DFT-HSE06 run on Nb2Co7, film, in (001) orientation,, thickness ≈ 12 Å, Cu substituted for the outermost Co finished: electronic density of states near the Fermi level (within about 0.2 eV) = 0.416 states/eV per atom, electron spin polarization in an energy window around E_F = -1.49 %, largest single-site spin moment (m_max) = 1.871 μB
DFT-r2SCAN run on TaSn2 [P6422], (0001) surface, 7.4 Å film finished: electronic density of states near the Fermi level (within about 0.2 eV) = 1.052 states/eV per atom